Computed values

DFT (r2SCAN) predicts that CaCo3B2 [P6/mmm, No. 191] has a formation energy per atom of -0.21 eV per atom.
DFT (r2SCAN) gives CaFe2(CO3)4 [P-1, No. 2] a formation energy per atom of -1.71 eV per atom.
DFT (r2SCAN) gives SrGaS3 [C2, No. 5] a formation energy per atom of -1.43 eV per atom.
DFT-PBEsol predicts that TiV2Al [F-43m, No. 216] has a formation energy per atom of -0.12 eV per atom.
DFT (r2SCAN) gives Fe3CoB3 [Pnma, No. 62] a formation energy per atom of -0.21 eV per atom.
r2SCAN+rVV10 predicts that Bi2GeSe5 [P21/c, No. 14] has a formation energy per atom of -0.38 eV per atom.
DFT (r2SCAN) predicts that SrTi3Au5 [Imma] has a formation energy per atom of -0.53 eV per atom.
DFT (r2SCAN) gives Mg5O3 [Immm, No. 71] a formation energy per atom of -1.93 eV per atom.